Simulation summary

1. a-InGaZnO4 at a low density of 5.53 g/cm³, O atom (neighbours In at 2.03 Å (which has 6 O), In at 2.04 Å (5 O), In at 2.07 Å (5 O); 2.66 Å from the defect) at interstitial H (charge -1; as H on metal; nearest metals In at 1.8 Å, In at 2.1 Å, Zn at 2.9 Å, In at 3.4 Å and In at 3.5 Å): r2SCAN (remark: such values missed their lab check; a learned potential made the glass; usually not the lowest form at this charge) ¹⁷O quadrupole coupling constant (C_Q) 5.09 MHz, η (EFG) 0.37